Computed values

| compound | space group | theory | result |
|---|---|---|---|
| BaCu | Pnma | r²SCAN | CIE 1976 lightness 79; redness (a*) -1; colour coordinate b* 12; C* (CIELAB color) 12 |
| BaAu<sub>2</sub>P<sub>4</sub> | Fddd | r²SCAN | hole mass along the a-axis 0.13 m₀; m<sub>h</sub>* along b 0.24 m₀ |
| Ca<sub>3</sub>ZnIn<sub>3</sub> | C2/m | r²SCAN | formation energy -0.5 eV/atom |
| LaTiNbO<sub>6</sub> | C2 | r²SCAN shifted to the HSE06 gap | direct absorption onset at α = 1 μm⁻¹ 5.10 eV; calculated blueshift of the absorption onset from the bandgap 0.18 eV; direct absorption onset at α = 10 μm⁻¹ 5.21 eV; linear absorption coefficient (direct transitions, 589 nm) 0.00 per μm; theoretical maximum power conversion efficiency of a 0.5 μm thick solar cell from direct absorption 0.0 % |
| SrLaFe2O6 | R32 | r²SCAN+U | 450 nm reflectance 21 %; 550 nm reflectance 16 %; 633 nm reflectance 14 %; 650 nm reflectance 13 % |
| BaCoNiP<sub>2</sub> | I-4m2 | r²SCAN | principal component of the electric field gradient at the barium site -8.75 ×10²¹ V/m²; quadrupole asymmetry parameter for barium 0.01; Ba NQCC (absolute value) 49.9 MHz; highest Ba NQR frequency 25.0 MHz; principal component of the electric field gradient at the cobalt site -3.41 ×10²¹ V/m²; quadrupole asymmetry parameter for cobalt 0.01 |
| Ba<sub>4</sub>MgRe<sub>2</sub>O<sub>12</sub> | R3m | r²SCAN shifted to the HSE06 gap | refractive index for 589 nm light polarised normal to the c axis 2.29; n<sub>c</sub>(589 nm) 2.24 |
| Ag<sub>3</sub>Sn | P-6m2 | r²SCAN | interband contribution to ε<sub>2</sub> at 3 eV 4.3; interband contribution to ε<sub>2</sub> at 5 eV 3.7 |